Computed values

DFT-LDA predicts that fluorite-type TiH₂ has a density of states within about 0.2 eV of the Fermi level of 0.557 states/eV per atom and a mean Fermi velocity of 1.949 10⁵ m/s.